Calculated properties

a shorted capacitor of polar (Pca21) Hf0.5Zr0.5O2 (001) on Ti-ended TiN(111) and under Ta(110), 8 cation planes thick, ordered alloy, rock-salt TiN and bcc Ta strained to fit the film, abrupt single-domain model, polarization counted from cubic fluorite by PBEsol on r²SCAN+rVV10 geometries (remark: not checked against measurements) -> difference between the polarities in the two interfaces' mean electron barrier (polarized up minus down) 0.55 eV, energy difference between the polarities (polarized up minus down) -0.16 J/m²
(001)-oriented polar orthorhombic ZrO2 (space group Pca2_1) between short-circuited (110)-oriented molybdenum electrodes, 8 cation planes thick, bcc Mo strained to fit the film, abrupt single-domain model, polarization counted from cubic fluorite, with 1 O removed for each outermost cation at its top interface by LDA on r²SCAN+rVV10 geometries (remark: not checked against measurements; a band edge may be pinned at the Fermi level) -> difference between the polarities in the two interfaces' mean electron barrier (polarized up minus down) -0.36 eV
polar Pca2_1 Hf0.5Zr0.5O2(001) slab between the Ti faces of two TiN(111) electrodes shorted together, 8 cation planes thick, ordered alloy, rock-salt TiN strained to fit the film, abrupt single-domain model, polarization counted from cubic fluorite, with Hf in place of all the outermost cations at its top interface by RPBE on r²SCAN+rVV10 geometries (remark: not checked against measurements) -> difference between the polarities in the two interfaces' mean electron barrier (polarized up minus down) 0.32 eV, energy difference between the polarities (polarized up minus down) 0.02 J/m²
(001)-oriented polar orthorhombic Hf0.5Zr0.5O2 (space group Pca2_1) between short-circuited (110)-oriented tungsten electrodes, 8 cation planes thick, ordered alloy, bcc W strained to fit the film, abrupt single-domain model, polarization counted from cubic fluorite, with 1/2 F added for each outermost cation at its top interface by r²SCAN+rVV10 (remark: not checked against measurements) -> difference between the polarities in the two interfaces' mean electron barrier (polarized up minus down) 0.18 eV
short-circuited TiN(111)/wz-Al0.67Sc0.33N(0001)/TiN(111) heterostructure with each electrode terminated by its Ti plane, 8 cation planes thick, ordered alloy with zigzag chains of the rarer cation, rock-salt TiN strained to fit the film, abrupt single-domain model, with W in place of the metal of the electrode's first plane at its top interface by PBEsol on r²SCAN+rVV10 geometries (remark: not checked against measurements; the electrode is strained by up to 5.6%; an electrode reconstructed) -> difference between the polarities in the two interfaces' mean electron barrier (polarized up minus down) -0.14 eV, energy difference between the polarities (polarized up minus down) -0.96 J/m²
polar orthorhombic Hf0.5Zr0.5O2(001) thin film (space group Pca2_1) with silicon-terminated CoSi2(001) top and bottom electrodes shorted together, 8 cation planes thick, ordered alloy, fluorite-type CoSi2 strained to fit the film, abrupt single-domain model, polarization counted from cubic fluorite, with 1/2 O removed for each outermost cation at its top interface by TASK on r²SCAN+rVV10 geometries (remark: not checked against measurements; the electrode is strained by up to 5.1%) -> difference between the polarities in the two interfaces' mean electron barrier (polarized up minus down) -0.35 eV
metal-ferroelectric-metal stack of (111)-oriented Pca2_1 Hf0.5Zr0.5O2 and Pt(111) electrodes at zero bias, 6 cation planes thick, ordered alloy, fcc Pt strained to fit the film, abrupt single-domain model, polarization counted from cubic fluorite, with 1/2 O removed for each outermost cation at its top interface by r²SCAN+rVV10 (remark: not checked against measurements; an electrode reconstructed) -> difference between the polarities in the two interfaces' mean electron barrier (polarized up minus down) 0.06 eV, energy difference between the polarities (polarized up minus down) 0.01 J/m², voltage on the top electrode that makes both polarities equally stable (to first order) -0.01 V
(111)-oriented polar orthorhombic ZrO2 (space group Pca2_1) between short-circuited (0001)-oriented ruthenium electrodes, 6 cation planes thick, hcp Ru strained to fit the film, abrupt single-domain model, polarization counted from cubic fluorite, with 1/2 N added for each outermost cation at its top interface by PBEsol on r²SCAN+rVV10 geometries (remark: not checked against measurements) -> difference between the polarities in the two interfaces' mean electron barrier (polarized up minus down) -0.03 eV, energy difference between the polarities (polarized up minus down) -0.44 J/m²
polar Pca2_1 HfO2(001) slab between the Ti faces of two TiN(111) electrodes shorted together, 8 cation planes thick, rock-salt TiN strained to fit the film, abrupt single-domain model, polarization counted from cubic fluorite, with 1/2 F added for each outermost cation at its top interface by LDA on r²SCAN+rVV10 geometries (remark: not checked against measurements) -> difference between the polarities in the two interfaces' mean electron barrier (polarized up minus down) -0.33 eV, energy difference between the polarities (polarized up minus down) -0.23 J/m²
(001)-oriented polar orthorhombic HfO2 (space group Pca2_1) between short-circuited (110)-oriented molybdenum electrodes, 8 cation planes thick, bcc Mo strained to fit the film, abrupt single-domain model, polarization counted from cubic fluorite, with 1/2 O removed for each outermost cation at its top interface by TASK on r²SCAN+rVV10 geometries (remark: not checked against measurements) -> difference between the polarities in the two interfaces' mean electron barrier (polarized up minus down) -0.81 eV